Computed values

Crystal, Symmetry, Case, Method, Remark, Result
H-covered Si(001)-2×1, -, "reaction SiH3(g) + H* → SiH4(g) (abstraction by a radical) at a surface Ge atom next to Ge, 2.36 nm² cell", HSE06-D3(BJ)//r²SCAN+rVV10 with a ωB97M-V cluster correction, r2SCAN+rVV10 missed its lab check on barriers, "activation barrier relative to the adsorbed state 0.35 eV; TS energy vs. separated reactants 0.05 eV; reverse barrier from the adsorbed products 1.26 eV; ΔE‡_overall, largest rise from any state to a subsequent one, desorption step included 0.35 eV"
Cu2O, Pn-3m, bismuth-on-copper substitution, G₀W₀@r²SCAN + r²SCAN relaxation energies, "spin-orbit coupling matters here, and is left out; not converged with the cell's size; not checked against measurements", trap level Et − Ev (2+/+) 0.04 eV